DFT results

Formula	Case	Method	Remark	Thermodynamically stable charge state for all Fermi levels in the gap of amorphous InGaZn4O7 [e]
Hf_Zn defect near the interface between amorphous HfO2 and the amorphous InGaZn4O7 beneath it	a-InGaZn4O7 side of interface 1, d = 2.1 Å	r2SCAN	one site in one model; shallow levels aren't counted	2